Compound, Symmetry, Theory, Remark, Average DOS within approximately ±0.2 eV of the Fermi level [states/eV per atom]
BiInSb2Te6, "Imm2, no. 44", SG4, doubtful, 0.462
TiNiCuAl, P-6m2, vdW-DF3-opt1, -, 0.648